1. Y3ScAg2 (110) surface (P4/mmm), 7.5 Å slab: mBEEF calculated band gap 0.00 eV
2. YMn2Si2 (100) surface (I4/mmm), 3.8 Å slab: HSE12 calculated band gap 0.00 eV
3. TiAg2Al (P4/mmm): DFT-HSE06 calculated band gap 0.00 eV
4. Cs2TiF4Cl2 (010) surface (C2/m), 3.4 Å slab: DFT-r2SCAN calculated band gap 3.77 eV
5. Al2PSb (110) surface (I-42d), 10.3 Å slab: HSE12 calculated band gap 1.52 eV
6. V9Te2Se6 (P1): DFT-HSE06 calculated band gap 0.00 eV
7. La3GaO (C2/m): DFT-r2SCAN calculated band gap 0.00 eV
8. ZnSe (zinc monoselenide) (P4_2/mnm), (100) slab, 10.3 Å slab: DFT-HSE06 calculated band gap 2.91 eV; vs observed: bulk ZnSe (zincblende, F-43m): band gap 2.67 eV
9. Cu3AgZn2Si2Te8 (C2): DFT-PBEsol calculated band gap 0.16 eV
10. RhCo2 (P4/nmm), (100) surface, 5.2 Å film: DFT-HSE06 calculated band gap 0.00 eV
11. WPtNi (100) surface (I4mm), 6.8 Å slab: DFT-PBEsol calculated band gap 0.00 eV
12. In4Al3GaS6Se2, 2D sheet: HSE06@PBE calculated band gap 2.89 eV
13. SrHgO2 (R-3m): DD-RSH-CAM calculated band gap 5.40 eV
14. Sc2Hf3N4 (10-10) surface (P-3m1), 5.5 Å slab: DFT-HSE06 calculated band gap 0.00 eV
15. TiRuRhAl (110) surface (F-43m), 8.5 Å slab: DFT-PBEsol calculated band gap 0.00 eV
16. AgCu6 (Immm), (110) surface, 6.3 Å film: SG4 calculated band gap 0.00 eV
17. RuCo2Al3 (110) surface (P4/mmm), 4.1 Å slab: DFT-HSE06 calculated band gap 0.00 eV
18. BaAgAl2 (C2/m): DFT-PBEsol calculated band gap 0.00 eV
19. Mo5S6Se4 (Cm), 2D sheet, 1 monolayer: optB88-vdW calculated band gap 1.59 eV
20. Zr4SiC2P (P-6m2): DFT-r2SCAN calculated band gap 0.00 eV
21. Rb4K4Ag4AsP3 (Cm): DFT-HSE06 calculated band gap 1.84 eV
22. HfTiGe2O8 (Imm2): DFT-PBEsol calculated band gap 1.60 eV
23. La3GeS2 (Immm): DFT-PBEsol calculated band gap 0.00 eV
24. Zr3Ir (100) surface (I-42m), 13.3 Å slab: HISS calculated band gap 0.00 eV; vs observed: bulk Zr3Ir (I-42m): band gap 0 eV (a metal, no gap)